{"compound": "Rb3AcBi2Se6", "space_group": "C2/m", "method": "r²SCAN+rVV10 shifted to the HSE06 gap", "n_∞": 2.64, "ε_inf": 6.96, "optical constant n at 589 nm": 2.95, "static electronic birefringence": 0.196, "optical birefringence at 589 nm": 0.303, "photon energy at which the direct absorption coefficient reaches 1 μm⁻¹ [eV]": 3.00}
{"compound": "RbSm(CO3)2", "space_group": "C2/c", "method": "r²SCAN shifted to the HSE06 gap", "n_∞": 1.64, "ε_inf": 2.70, "optical constant n at 589 nm": 1.66, "static electronic birefringence": 0.113, "optical birefringence at 589 nm": 0.118, "Abbe's number": 60}
{"compound": "C28H32B2N8O2S4U", "space_group": "P-1", "method": "r²SCAN+rVV10 shifted to the HSE06 gap", "n_∞": 1.81, "ε_inf": 3.27, "optical constant n at 589 nm": 1.87, "static electronic birefringence": 0.174, "optical birefringence at 589 nm": 0.208, "photon energy at which the direct absorption coefficient reaches 1 μm⁻¹ [eV]": 3.14}
{"compound": "Sr2YAsO6", "space_group": "R-3", "method": "r²SCAN shifted to the HSE06 gap", "n_∞": 1.89, "ε_inf": 3.56, "optical constant n at 589 nm": 1.91, "static electronic birefringence": 0.012, "optical birefringence at 589 nm": 0.013, "Abbe's number": 52}
{"compound": "Ce2Fe2O5S2", "space_group": "I4/mmm", "method": "r²SCAN shifted to the HSE06 gap", "n_∞": 3.03, "ε_inf": 9.20, "optical constant n at 589 nm": 3.04, "static electronic birefringence": 0.187, "optical birefringence at 589 nm": 0.753, "photon energy at which the direct absorption coefficient reaches 1 μm⁻¹ [eV]": 1.39}
{"compound": "Sr2ZnSbP", "space_group": "P2_1/m", "method": "r²SCAN+rVV10 shifted to the HSE06 gap", "n_∞": 2.98, "ε_inf": 8.87, "optical constant n at 589 nm": 4.05, "static electronic birefringence": 0.477, "optical birefringence at 589 nm": 1.194, "photon energy at which the direct absorption coefficient reaches 1 μm⁻¹ [eV]": 1.76}
{"compound": "Bi2CmO4I", "space_group": "P4/mmm", "method": "r²SCAN shifted to the HSE06 gap", "n_∞": 2.37, "ε_inf": 5.60, "optical constant n at 589 nm": 2.47, "static electronic birefringence": 0.104, "optical birefringence at 589 nm": 0.121, "photon energy at which the direct absorption coefficient reaches 1 μm⁻¹ [eV]": 3.20}
{"compound": "CuF3 (copper(III) fluoride)", "space_group": "C2/m", "method": "r²SCAN+rVV10 shifted to the HSE06 gap", "n_∞": 1.77, "ε_inf": 3.12, "optical constant n at 589 nm": 1.83, "static electronic birefringence": 0.123, "optical birefringence at 589 nm": 0.141, "Abbe's number": 16}
{"compound": "Cs3UBr2Cl6", "space_group": "C2/m", "method": "r²SCAN+U shifted to the HSE06 gap", "n_∞": 1.73, "ε_inf": 3.01, "optical constant n at 589 nm": 2.02, "static electronic birefringence": 0.103, "optical birefringence at 589 nm": 0.299, "photon energy at which the direct absorption coefficient reaches 1 μm⁻¹ [eV]": 2.04}
{"compound": "TlCrMoF6", "space_group": "C2/c", "method": "r²SCAN+U shifted to the HSE06 gap", "n_∞": 1.56, "ε_inf": 2.44, "optical constant n at 589 nm": 1.58, "static electronic birefringence": 0.017, "optical birefringence at 589 nm": 0.017, "Abbe's number": 46}
{"compound": "Ag3BiCl7", "space_group": "Cm", "method": "r²SCAN+rVV10 shifted to the HSE06 gap", "n_∞": 2.60, "ε_inf": 6.78, "optical constant n at 589 nm": 1.90, "static electronic birefringence": 0.731, "optical birefringence at 589 nm": 0.280, "photon energy at which the direct absorption coefficient reaches 1 μm⁻¹ [eV]": 0.89}
{"compound": "K3Zn2SnF9", "space_group": "P-3m1", "method": "r²SCAN shifted to the HSE06 gap", "n_∞": 1.59, "ε_inf": 2.53, "optical constant n at 589 nm": 1.62, "static electronic birefringence": 0.001, "optical birefringence at 589 nm": 0.007, "Abbe's number": 26}
{"compound": "Ca2MnWO6", "space_group": "R3", "method": "r²SCAN+U shifted to the HSE06 gap", "n_∞": 2.12, "ε_inf": 4.49, "optical constant n at 589 nm": 2.21, "static electronic birefringence": 0.030, "optical birefringence at 589 nm": 0.033, "Abbe's number": 14}
{"compound": "TbHoN2", "space_group": "R-3m", "method": "r²SCAN shifted to the HSE06 gap", "n_∞": 3.11, "ε_inf": 9.68, "optical constant n at 589 nm": 2.92, "static electronic birefringence": 0.003, "optical birefringence at 589 nm": 0.005, "photon energy at which the direct absorption coefficient reaches 1 μm⁻¹ [eV]": 1.26}
{"compound": "Bi2CuRuO6", "space_group": "P2_1/c", "method": "r²SCAN shifted to the HSE06 gap", "n_∞": 3.22, "ε_inf": 10.3, "static electronic birefringence": 0.843, "optical birefringence at 589 nm": 2.991, "photon energy at which the direct absorption coefficient reaches 1 μm⁻¹ [eV]": 1.66, "calculated offset of the absorption onset above the band gap [eV]": 0.18}
{"compound": "Mg30CrVO32", "space_group": "P4/mmm", "method": "r²SCAN+U shifted to the HSE06 gap", "n_∞": 1.70, "ε_inf": 2.89, "optical constant n at 589 nm": 1.72, "static electronic birefringence": 0.005, "optical birefringence at 589 nm": 0.006, "Abbe's number": 64}
{"compound": "ordered Ge0.1875Si0.8125", "space_group": "P1", "method": "r²SCAN shifted to the HSE06 gap", "n_∞": 3.39, "ε_inf": 11.5, "optical constant n at 589 nm": 3.86, "static electronic birefringence": 0.003, "optical birefringence at 589 nm": 0.005, "photon energy at which the direct absorption coefficient reaches 1 μm⁻¹ [eV]": 2.61}
{"compound": "Ag6TeO6 (silver orthotellurate)", "space_group": "R-3", "method": "r²SCAN shifted to the HSE06 gap", "n_∞": 2.36, "ε_inf": 5.57, "optical constant n at 589 nm": 2.59, "static electronic birefringence": 0.039, "optical birefringence at 589 nm": 0.002, "photon energy at which the direct absorption coefficient reaches 1 μm⁻¹ [eV]": 2.06}
{"compound": "MoSeCl3", "space_group": "C2/c", "method": "r²SCAN+U+rVV10 shifted to the HSE06 gap", "n_∞": 2.28, "ε_inf": 5.21, "optical constant n at 589 nm": 2.43, "static electronic birefringence": 0.087, "optical birefringence at 589 nm": 0.091, "photon energy at which the direct absorption coefficient reaches 1 μm⁻¹ [eV]": 2.73}
{"compound": "C28H26N4O6", "space_group": "P-1", "method": "r²SCAN+rVV10 shifted to the HSE06 gap", "n_∞": 1.82, "ε_inf": 3.30, "optical constant n at 589 nm": 1.90, "static electronic birefringence": 0.645, "optical birefringence at 589 nm": 0.789, "photon energy at which the direct absorption coefficient reaches 1 μm⁻¹ [eV]": 3.74}
{"compound": "SnIrTe", "space_group": "P2_1/c", "method": "r²SCAN shifted to the HSE06 gap", "n_∞": 4.22, "ε_inf": 17.8, "optical constant n at 589 nm": 4.69, "static electronic birefringence": 0.320, "optical birefringence at 589 nm": 0.503, "photon energy at which the direct absorption coefficient reaches 1 μm⁻¹ [eV]": 1.26}
{"compound": "AgInTeS4", "space_group": "Imma", "method": "r²SCAN shifted to the HSE06 gap", "n_∞": 3.24, "ε_inf": 10.5, "optical constant n at 589 nm": 3.94, "static electronic birefringence": 0.124, "optical birefringence at 589 nm": 0.585, "photon energy at which the direct absorption coefficient reaches 1 μm⁻¹ [eV]": 1.53}
{"compound": "CoWTeO6", "space_group": "P2_12_12", "method": "r²SCAN+U+rVV10 shifted to the HSE06 gap", "n_∞": 2.15, "ε_inf": 4.64, "optical constant n at 589 nm": 2.22, "static electronic birefringence": 0.170, "optical birefringence at 589 nm": 0.197, "Abbe's number": 24}
{"compound": "Rb2Ag2SrCl6", "space_group": "C2/m", "method": "r²SCAN+rVV10 shifted to the HSE06 gap", "n_∞": 1.68, "ε_inf": 2.82, "optical constant n at 589 nm": 1.71, "static electronic birefringence": 0.055, "optical birefringence at 589 nm": 0.059, "Abbe's number": 38}